## ZrMoCN (P-6)
MACE-MPA-0 (machine-learned potential) results
C44: 83.69 GPa
Poisson's ratio from the Hill-averaged bulk and shear moduli: 0.375
polycrystalline longitudinal elastic wave velocity vl: 6.463 km s⁻¹
polycrystalline transverse sound velocity: 2.886 km s⁻¹
Debye temperature derived from elastic moduli: 424.2 K

## Ta2PtAg3 (R-3m)
EAM (force field) results
C44: 42.19 GPa
Poisson's ratio from the Hill-averaged bulk and shear moduli: 0.370
polycrystalline longitudinal elastic wave velocity vl: 3.994 km s⁻¹
polycrystalline transverse sound velocity: 1.813 km s⁻¹
Debye temperature derived from elastic moduli: 235.2 K

## scheelite SrWO4
PET-OMAD-S (machine-learned potential) results
C44: 29.90 GPa
max. Γ phonon freq. (computed cell): 905.5 cm-1
Poisson's ratio from the Hill-averaged bulk and shear moduli: 0.310
polycrystalline longitudinal elastic wave velocity vl: 4.130 km s⁻¹
polycrystalline transverse sound velocity: 2.166 km s⁻¹
Debye temperature derived from elastic moduli: 296.3 K

## LiScRhAs (lithium scandium rhodium arsenide) (F-43m, cubic)
DFT-PBEsol results
C44: 82.26 GPa
Poisson's ratio from the Hill-averaged bulk and shear moduli: 0.311
polycrystalline longitudinal elastic wave velocity vl: 5.470 km s⁻¹
polycrystalline transverse sound velocity: 2.865 km s⁻¹
Debye temperature derived from elastic moduli: 392.0 K